Computed values

A C atom (in CH3; bonded to 3 H, and to Ta of the surface; one of 2 alike) of reacted InMe3 (split into CH3In (on Ta) and 2 × CH3 (on Ta)) on clean (100) facet of the cubic polymorph of TaN (distorted structure) (coverage 0.65 per nm²) was studied in r²SCAN on r²SCAN+rVV10 geometries (remark: the thin slab distorts; the surface is metastable, as it has a lower form; other products may be lower), where its Bader effective charge of carbon in the ground state equals -0.43 e, its final-state Bader charge of C, including the core-hole charge equals -1.22 e, its adsorbate Bader electron gain in the core-hole state (overstates charge transfer) equals 0.58 and its full span of initial-state C 1s XPS shifts within the set of like atoms (highest − lowest) equals 0.10 eV.